Calculated properties

Pt3B2 [R-3c] / DFT-HSE06 / DOS near EF (about ±0.2 eV) 0.111 states/eV per atom
MnO [P6_3mc] / PBEsol+U+SOC (remark: not the ground state) / DOS near EF (about ±0.2 eV) 0.041 states/eV per atom / largest local magnetic moment (spin contribution) 4.586 Bohr magnetons / largest absolute orbital contribution to an atom's magnetic moment 0.001 Bohr magnetons; vs observed: MnO (rock-salt, Fm-3m): ordered moment 4.7 μB (for Mn)
Sc4Ir2Cu [R-3m] / DFT-r2SCAN / DOS near EF (about ±0.2 eV) 0.613 states/eV per atom
Ca2Rh3Ni [R-3m], -2% uniaxial strain along [1-100] / WC / DOS near EF (about ±0.2 eV) 0.913 states/eV per atom
CoNi5 [P4/mmm], [110] axis strained uniaxially by +1.6% / DFT (LDA) / DOS near EF (about ±0.2 eV) 1.445 states/eV per atom / spin polarization ratio near the Fermi energy -75.82 % / largest local magnetic moment (spin contribution) 1.680 Bohr magnetons
ordered Ta0.6Nb0.4N [P-6m2] / DFT (LDA) / DOS near EF (about ±0.2 eV) 0.081 states/eV per atom
Y3PSe2 [P-3m1], lattice fixed to that of Y3PS2 / DFT-PBEsol / DOS near EF (about ±0.2 eV) 0.367 states/eV per atom / direction-averaged ωp 5.861 eV / Drude ħω_p (ab-plane component) 5.843 eV / Drude plasma frequency for light polarized along c 5.897 eV / direction-averaged ρλ 12.91 10⁻¹⁶ Ω m² / ρ0λ within the basal plane 13.05 10⁻¹⁶ Ω m²
NiCu2Sn4 [C2/m], uniaxial [001] strain of +2%, laterally clamped / r2SCAN+rVV10 / DOS near EF (about ±0.2 eV) 0.340 states/eV per atom / strain energy Es 3.731 meV atom⁻¹ / stress along the uniaxial loading direction (positive for tension) 2.972 GPa
CaAu4P2 [R-3m] / HSE12 / DOS near EF (about ±0.2 eV) 0.091 states/eV per atom
LiSeS7 [Cm] / rVV10 / DOS near EF (about ±0.2 eV) 0.272 states/eV per atom
MoGeC2 [P3m1] / DFT-HSE06 / DOS near EF (about ±0.2 eV) 0.295 states/eV per atom
VInO2 [R-3m] / r2SCAN+D3(BJ) (remark: doubtful: the cells may be in different spin or electronic states, so their differences needn't come from the stated change) / DOS near EF (about ±0.2 eV) 0.518 states/eV per atom / mean Fermi velocity ⟨vF⟩ 1.857 10⁵ m/s
Pt3Ag2 [P-3m1] / DFT-HSE06 / DOS near EF (about ±0.2 eV) 0.469 states/eV per atom
VCuAl [I4mm], lattice fixed to that of TaCuAl / WC / DOS near EF (about ±0.2 eV) 0.663 states/eV per atom / mean Fermi velocity ⟨vF⟩ 2.909 10⁵ m/s
BaNiZnAl2 [I4mm] / DFT-PBEsol / DOS near EF (about ±0.2 eV) 0.768 states/eV per atom / G_VRH 20.50 GPa / modulus of elasticity (Hill average) 54.84 GPa / elastic stiffness c11 84.31 GPa / elastic stiffness c12 43.56 GPa / elastic stiffness c13 46.68 GPa
TiIr2Zn [P4/mmm] / WC / DOS near EF (about ±0.2 eV) 0.140 states/eV per atom